First-principles data

compound  space group  case  method  remark  result
CsUVO6  P21/c  (001) surface, ending in O over O and U  r2SCAN  -  theoretical energy gap at the surface 2.23 eV
antiferrodistortive SrTiO₃  -  Al on the Ti site (AlTi)  HSE06  sensitive to the host's soft mode; the perfect host can distort, which the reference lacks  metastable trap level E_t − E_v (0/+) 0.36 eV; metastable trap depth E_c − E_t (0/+) 3.03 eV; metastable trap level E_t − E_v (-/0) 0.34 eV; metastable trap depth E_c − E_t (-/0) 3.05 eV
MgZrN2  I41/amd  (101) surface, ending in MgN over ZrN, from the bulk band edges  r2SCAN  -  electron affinity (EA) 3.23 eV
cubic Ag2O  Pn-3m  interstitial Cu  r2SCAN with HSE06 band edges  -  trap level E_t − E_v (0/+) 0.99 eV; trap depth E_c − E_t (0/+) 0.15 eV